AlInGa4P4Sb2 in C2 by DFT (PBEsol) => compression modulus 68 GPa
Zr2TiGa in P4/mmm, on the lattice of Zr2TiSn by r²SCAN+D3(BJ)-ATM => N(E) within ~0.2 eV of E_F 1.004 states/eV per atom